First-principles data

Crystal  Case  Functional  Remark  Gibbs energy of reaction at 100 °C and 1 bar [kJ/mol]
gas-phase reaction Mo(cyclo[CH2CHCHCHCHCHCH])(CO)2 + SiH3NHSiH3 → MoH(cyclo[CH2CHCHCHCHCHCH])(N(SiH3)2)(CO)2  second reactant: a molecular model of an imide bridge; surface modeled: silicon nitride  ωB97M-V//ωB97X-D3(BJ)  not checked against measurements; the path may end in a higher isomer of the product  15.3